First-principles data

compound & symmetry & theory & result \\
\hline
CaP₂N₄ & Cc & PET-OMat-S (machine-learned potential) & volume 12.0 Å³/atom \\
La₂NiPtZn & Cm & HSEsol & DOS within ~0.4 eV of E_F 0.514 states/eV per atom; ΔH_mix relative to La₂Ni₂Zn (Immm) and La₂Pt₂Zn (Immm) -8.550 meV/atom \\